{"formula": "aqueous conversion of [Co(C3H5NO2S)(H2O)3] (octahedral, quartet, ligand bound by 1 amine N, 1 carboxyl O and 1 thiol S) to [Co(C3H5NO2S)(H2O)2] (trigonal bipyramidal, quartet, ligand bound by 1 amine N, 1 carboxyl O and 1 thiol S)", "case": "balanced by liquid water; ligand, in any protonation state: L-cysteinate", "xc": "PBE0-D3(BJ)/SMD//B3LYP-D4 with no outer waters", "remark": "not checked against measurements", "standard Gibbs energy change (ΔG°, 25 °C) [kJ mol⁻¹]": -0.6}
{"formula": "aqueous conversion of [Cu(C2H5O7P2)(H2O)4]⁻ (square pyramidal, doublet, ligand bound by 1 phosphoryl O, protonated at alcohol O and phosphoryl O) to [Cu(C2H5O7P2)(H2O)3]⁻ (square pyramidal, doublet, ligand bound by 2 phosphoryl O, protonated at alcohol O and phosphoryl O)", "case": "balanced by liquid water; ligand, in any protonation state: 1-hydroxyethane-1,1-diphosphonate", "xc": "ωB97M-V/SMD//B3LYP-D4 with 12 explicit outer waters and a learned potential's vibrations", "remark": "not checked against measurements; unsure by about 10 kJ/mol", "standard Gibbs energy change (ΔG°, 25 °C) [kJ mol⁻¹]": 2.0}
{"formula": "the aqueous conversion of [Hf(CH3O3S)(OH)3(H2O)2] (distorted octahedral, singlet, ligand bound by 1 sulfuryl O) to [Hf(CH3O3S)(OH)3(H2O)3] (capped octahedral, singlet, ligand bound by 1 sulfuryl O)", "case": "balanced by liquid water; ligand, in any protonation state: methanesulfonate", "xc": "ωB97M-V/SMD//B3LYP-D4 with no outer waters", "remark": "not checked against measurements", "standard Gibbs energy change (ΔG°, 25 °C) [kJ mol⁻¹]": 22.2}
{"formula": "aqueous conversion of [TiOCl3(H2O)2]⁻ (distorted octahedral, singlet) to [TiOCl3(H2O)]⁻ (square pyramidal, singlet)", "case": "any H2O consumed or released counted as liquid water", "xc": "ωB97M-V/SMD//B3LYP-D4 with no outer waters", "remark": "not checked against measurements", "standard Gibbs energy change (ΔG°, 25 °C) [kJ mol⁻¹]": -2.1}
{"formula": "aqueous conversion of [Ce(C5H7O2)(OH)(H2O)5]⁺ (dodecahedral, doublet, ligand bound by 2 carbonyl O) to [Ce(C5H7O2)(OH)(H2O)3]⁺ (octahedral, doublet, ligand bound by 2 carbonyl O)", "case": "balanced by liquid water; ligand, in any protonation state: acetylacetonate", "xc": "PBE0-D3(BJ)/SMD//B3LYP-D4 with no outer waters", "remark": "not checked against measurements", "standard Gibbs energy change (ΔG°, 25 °C) [kJ mol⁻¹]": -10.3}
{"formula": "aqueous conversion of [Cu(C2H4NO2)(H2O)4]⁺ (octahedral, doublet, ligand bound by 1 amine N and 1 carboxyl O) to [Cu(C2H4NO2)(H2O)2]⁺ (square planar, doublet, ligand bound by 1 amine N and 1 carboxyl O)", "case": "balanced by liquid water; ligand, in any protonation state: glycinate", "xc": "LC-ωPBE-D3(BJ)/SMD//B3LYP-D4 with no outer waters", "remark": "not checked against measurements", "standard Gibbs energy change (ΔG°, 25 °C) [kJ mol⁻¹]": -3.8}
{"formula": "aqueous conversion of [In(C9H6NO)(H2O)4]²⁺ (octahedral, singlet, ligand bound by 1 phenolic O and 1 ring N) to [In(C9H6NO)(H2O)5]²⁺ (pentagonal bipyramidal, singlet, ligand bound by 1 phenolic O and 1 ring N)", "case": "balanced by liquid water; ligand, in any protonation state: 8-hydroxyquinolinate", "xc": "PBE0-D3(BJ)/SMD//B3LYP-D4 with no outer waters", "remark": "not checked against measurements; a structure keeps a stray imaginary mode", "standard Gibbs energy change (ΔG°, 25 °C) [kJ mol⁻¹]": 21.3}
{"formula": "aqueous conversion of [Fe(C2H3N3)(H2O)5]²⁺ (octahedral, quintet, ligand bound by 1 ring N, protonated at ring N) to [Fe(C2H3N3)(H2O)4]²⁺ (trigonal bipyramidal, quintet, ligand bound by 1 ring N, protonated at ring N)", "case": "balanced by liquid water; ligand, in any protonation state: 1,2,4-triazole", "xc": "ωB97M-V/SMD//B3LYP-D4 with no outer waters", "remark": "not checked against measurements", "standard Gibbs energy change (ΔG°, 25 °C) [kJ mol⁻¹]": 24.4}
{"formula": "aqueous conversion of [MoO2Cl(OH)(H2O)2] (distorted octahedral, singlet) to [MoO2Cl(OH)] (tetrahedral, singlet)", "case": "any H2O consumed or released counted as liquid water", "xc": "PBE0-D3(BJ)/SMD//B3LYP-D4 with no outer waters", "remark": "not checked against measurements", "standard Gibbs energy change (ΔG°, 25 °C) [kJ mol⁻¹]": -3.1}
{"formula": "aqueous conversion of [Zr(H2PO2)(OH)3(H2O)2] (distorted octahedral, singlet, ligand bound by 1 O) to [Zr(H2PO2)(OH)3(H2O)] (trigonal bipyramidal, singlet, ligand bound by 1 O)", "case": "balanced by liquid water; ligand, in any protonation state: hypophosphite", "xc": "LC-ωPBE-D3(BJ)/SMD//B3LYP-D4 with no outer waters", "remark": "not checked against measurements", "standard Gibbs energy change (ΔG°, 25 °C) [kJ mol⁻¹]": 21.9}
{"formula": "the aqueous conversion of [Fe(NH3)(OH)(H2O)3]⁺ (trigonal bipyramidal, quintet) to [Fe(NH3)(OH)(H2O)4]⁺ (octahedral, quintet)", "case": "balanced by liquid water", "xc": "LC-ωPBE-D3(BJ)/SMD//B3LYP-D4 with no outer waters", "remark": "not checked against measurements", "standard Gibbs energy change (ΔG°, 25 °C) [kJ mol⁻¹]": 8.2}
{"formula": "aqueous conversion of [Sn(C2O4)(OH)2(H2O)2] (octahedral, singlet, ligand bound by 2 carboxyl O) to [Sn(C2O4)(OH)2(H2O)3] (pentagonal bipyramidal, singlet, ligand bound by 2 carboxyl O)", "case": "balanced by liquid water; ligand, in any protonation state: oxalate", "xc": "ωB97M-V/SMD//B3LYP-D4 with no outer waters", "remark": "not checked against measurements", "standard Gibbs energy change (ΔG°, 25 °C) [kJ mol⁻¹]": 15.2}
{"formula": "aqueous conversion of [Ni(C2H5O7P2)(H2O)4]⁻ (octahedral, triplet, ligand bound by 2 phosphoryl O, protonated at alcohol O and phosphoryl O) to [Ni(C2H5O7P2)(H2O)3]⁻ (octahedral, triplet, ligand bound by 3 phosphoryl O, protonated at alcohol O and phosphoryl O)", "case": "balanced by liquid water; ligand, in any protonation state: 1-hydroxyethane-1,1-diphosphonate", "xc": "ωB97M-V/SMD//B3LYP-D4 with no outer waters", "remark": "not checked against measurements", "standard Gibbs energy change (ΔG°, 25 °C) [kJ mol⁻¹]": 4.5}
{"formula": "aqueous conversion of [Ga(C3H10N2)(H2O)4]³⁺ (octahedral, singlet, ligand bound by 2 amine N) to [Ga(C3H11N2)(OH)(H2O)4]³⁺ (octahedral, singlet, ligand bound by 1 amine N, protonated at amine N)", "case": "balanced by liquid water; ligand, in any protonation state: 1,3-diaminopropane", "xc": "LC-ωPBE-D3(BJ)/SMD//B3LYP-D4 with no outer waters", "remark": "not checked against measurements", "standard Gibbs energy change (ΔG°, 25 °C) [kJ mol⁻¹]": 12.5}
{"formula": "aqueous conversion of [Bi(NH3)2(H2O)6]³⁺ (dodecahedral, singlet) to [Bi(NH3)2(H2O)4]³⁺ (pentagonal pyramidal, singlet)", "case": "any H2O consumed or released counted as liquid water", "xc": "r²SCAN-D4/SMD//B3LYP-D4 with no outer waters", "remark": "not checked against measurements", "standard Gibbs energy change (ΔG°, 25 °C) [kJ mol⁻¹]": 8.9}
{"formula": "the aqueous conversion of [WO2Cl(OH)3]²⁻ (distorted octahedral, singlet) to [WO3Cl(OH)]²⁻ (trigonal bipyramidal, singlet)", "case": "balanced by liquid water", "xc": "LC-ωPBE-D3(BJ)/SMD//B3LYP-D4 with no outer waters", "remark": "not checked against measurements", "standard Gibbs energy change (ΔG°, 25 °C) [kJ mol⁻¹]": 8.8}